First-principles data

| compound | case | theory | lowest Wiberg bond order from Ru to F | highest Wiberg bond order from Ru to F | lowest Wiberg bond order from Ru to hydroxide | highest Wiberg bond order from Ru to hydroxide |
|---|---|---|---|---|---|---|
| [RuF4(OH)2]2- in aqueous media | octahedral, triplet | ωB97M-V/SMD//B3LYP-D4 with no outer waters | 0.36 | 0.50 | 0.65 | 0.66 |